1. Ca(OH)Cl in #186: r2SCAN meta-GGA single-crystal elastic constant C11 87.9 GPa, single-crystal elastic constant C12 37.4 GPa, single-crystal elastic constant C13 30.0 GPa, single-crystal elastic constant C33 56.4 GPa, single-crystal elastic constant C44 20.6 GPa